First-principles data

Within r²SCAN+rVV10, bis(acetylacetonato)dioxomolybdenum adsorbed on a full inhibitor layer of bis(dimethylamino)dimethylsilane (bound by SiMe2(NMe2)2 → SiC6H17N2* + ½ H2; 2.0 per nm²), less one molecule per cell, on bare Mo(110) (1.54 nm² cell) is found to have a shortest distance from the molecule's O to the surface's Mo of 2.07 Å, a height of the precursor's Mo above the undisturbed layer's top heavy atom of -2.2 Å and a net Bader charge of the adsorbed molecule of -2.25 e.